Computed values

Calculations on the niobium molybdenum selenide NbMo₃Se₈ (P6̄m2, No. 187) with PBEsol+DMFT yield a largest local d moment surviving at long times in the paramagnet of 0.239 Bohr magnetons, a largest instantaneous d-shell moment m_inst of 1.761 Bohr magnetons and a mass enhancement factor of 1.145.

Calculations on the titanium sulfide TiS₂ (I4₁/amd, No. 141) with PBEsol+DMFT yield a largest local d moment surviving at long times in the paramagnet of 0.000 Bohr magnetons, a largest instantaneous d-shell moment m_inst of 1.460 Bohr magnetons and a mass enhancement factor of 1.046.

Calculations on NbAs (I41md) (+2% biaxial strain in the (110) plane) with PBEsol+DMFT yield a largest local d moment surviving at long times in the paramagnet of 0.037 Bohr magnetons, a largest instantaneous d-shell moment m_inst of 1.737 Bohr magnetons and a mass enhancement factor of 1.098.

Calculations on ilmenite-type LiNbO₃ with PBEsol+DMFT yield a largest local d moment surviving at long times in the paramagnet of 0.040 Bohr magnetons and a largest instantaneous d-shell moment m_inst of 1.366 Bohr magnetons.

Calculations on CaYTiPt₂ intermetallic (I4̄m2, No. 119) with PBEsol+DMFT yield a largest local d moment surviving at long times in the paramagnet of 0.336 Bohr magnetons, a largest instantaneous d-shell moment m_inst of 1.666 Bohr magnetons and a mass enhancement factor of 1.182.

Calculations on the molybdenum germanide Mo₂Ge₃ (I4/mmm, No. 139) with PBEsol+DMFT yield a largest local d moment surviving at long times in the paramagnet of 0.130 Bohr magnetons, a largest instantaneous d-shell moment m_inst of 1.757 Bohr magnetons and a mass enhancement factor of 1.120.

With PBEsol+DMFT, we obtain for D019 WCo₃ ((101̄0) plane strained biaxially by -3%) a largest local d moment surviving at long times in the paramagnet of 0.218 Bohr magnetons, a largest instantaneous d-shell moment m_inst of 1.448 Bohr magnetons and a mass enhancement factor of 1.471.

Calculations on Fe2Pt3 (I4/mmm) with PBEsol+DMFT yield a largest local d moment surviving at long times in the paramagnet of 2.682 Bohr magnetons and a largest instantaneous d-shell moment m_inst of 2.883 Bohr magnetons.

Calculations on the cobalt gallium germanide Co₂GaGe (Fm3̄m, No. 225) (+4.5% biaxial strain parallel to (001), zero out-of-plane strain) with PBEsol+DMFT yield a largest local d moment surviving at long times in the paramagnet of 0.405 Bohr magnetons, a largest instantaneous d-shell moment m_inst of 1.421 Bohr magnetons and a mass enhancement factor of 1.786.

With PBEsol+DMFT, we obtain for Mo1 S1 Te3 Ti1 (Cm, No. 8) a largest local d moment surviving at long times in the paramagnet of 0.112 Bohr magnetons and a largest instantaneous d-shell moment m_inst of 1.786 Bohr magnetons.

Calculations on the platinum nickel boride PtNiB₂ (Pmn2₁, No. 31) with PBEsol+DMFT yield a largest local d moment surviving at long times in the paramagnet of 0.048 Bohr magnetons, a largest instantaneous d-shell moment m_inst of 1.043 Bohr magnetons and a mass enhancement factor of 1.100.

With PBEsol+DMFT, we obtain for Ta₃W₄Nb intermetallic (Pmm2, No. 25) a largest local d moment surviving at long times in the paramagnet of 0.046 Bohr magnetons, a largest instantaneous d-shell moment m_inst of 1.710 Bohr magnetons and a mass enhancement factor of 1.009.

With PBEsol+DMFT, we obtain for Ti2BiSb3 (Fmm2) a largest local d moment surviving at long times in the paramagnet of 0.099 Bohr magnetons, a largest instantaneous d-shell moment m_inst of 1.652 Bohr magnetons and a mass enhancement factor of 1.146.

With PBEsol+DMFT, we obtain for MgTiTa (P4/nmm) a largest local d moment surviving at long times in the paramagnet of 0.189 Bohr magnetons, a largest instantaneous d-shell moment m_inst of 1.683 Bohr magnetons and a mass enhancement factor of 1.119.

Calculations on the tantalum palladium germanide TaPdGe (P6₃mc, No. 186) with PBEsol+DMFT yield a largest local d moment surviving at long times in the paramagnet of 0.000 Bohr magnetons, a largest instantaneous d-shell moment m_inst of 0.803 Bohr magnetons and a mass enhancement factor of 1.008.

With PBEsol+DMFT, we obtain for MnFe3Ag2Al6 (I4mm) a largest local d moment surviving at long times in the paramagnet of 2.246 Bohr magnetons and a largest instantaneous d-shell moment m_inst of 2.699 Bohr magnetons.